Formula; Symmetry; System; Functional; Result
Cs₂SnF₆; P3̄m1; -; AMSET without the carriers' screening of phonons (r2SCAN's bands fitted to HSE06's, with spin-orbit coupling); "relative contribution of polar optical phonons to hole scattering in the pure crystal at 900 K 98 %; best-to-worst-axis S²σ ratio at 900 K from AMSET, at the hole concentration that maximises the best-axis S²σ 1.4; maximum p-type power factor along the best axis at 900 K from AMSET 0.1 μW/(cm K²); AMSET electrical conductivity at 900 K for a hole concentration of 10¹⁹ cm⁻³ 0.00 S/cm; μp from AMSET at 900 K and 10¹⁹ holes/cm³ 0.0 cm²/(V s)"
Ca₃Sn₂O₇; Cmc2₁; -; AMSET without the carriers' screening of phonons (r2SCAN's bands fitted to HSE06's, with spin-orbit coupling); "relative contribution of polar optical phonons to hole scattering in the pure crystal at 900 K 95 %; best-to-worst-axis S²σ ratio at 900 K from AMSET, at the hole concentration that maximises the best-axis S²σ 2.2; maximum p-type power factor along the best axis at 900 K from AMSET 0.9 μW/(cm K²); AMSET electrical conductivity at 900 K for a hole concentration of 10¹⁹ cm⁻³ 0.00 S/cm; μp from AMSET at 900 K and 10¹⁹ holes/cm³ 0.0 cm²/(V s)"
TlPt₂Se₃; P3̄m1; temperature: 900, bands: hse06, carriers: holes, doping: 19; AMSET without the carriers' screening of phonons (r2SCAN's bands fitted to HSE06's, with spin-orbit coupling); "relative contribution of polar optical phonons to hole scattering in the pure crystal at 900 K 70 %; polar optical phonon scattering rate of holes in the pure crystal at 900 K 35.5 per ps; AMSET electrical conductivity at 900 K for a hole concentration of 10¹⁹ cm⁻³ 221 S/cm; Seebeck coefficient calculated with AMSET at 900 K and a hole concentration of 10¹⁹ cm⁻³ 249 μV K⁻¹"
Mg2AsN3; Cmc21; -; AMSET without the carriers' screening of phonons (r2SCAN's bands fitted to HSE06's, with spin-orbit coupling); "relative contribution of polar optical phonons to hole scattering in the pure crystal at 900 K 78 %; best-to-worst-axis S²σ ratio at 900 K from AMSET, at the hole concentration that maximises the best-axis S²σ 2.7; maximum p-type power factor along the best axis at 900 K from AMSET 12.8 μW/(cm K²); AMSET electrical conductivity at 900 K for a hole concentration of 10¹⁹ cm⁻³ 3 S/cm; μp from AMSET at 900 K and 10¹⁹ holes/cm³ 2 cm²/(V s)"